Calculated properties

Calculations on Pd2TeSe3 (Pc) (-1.5% biaxial strain in the (001) plane) with rev-vdW-DF2 yield a volume of 21 Å³ per atom.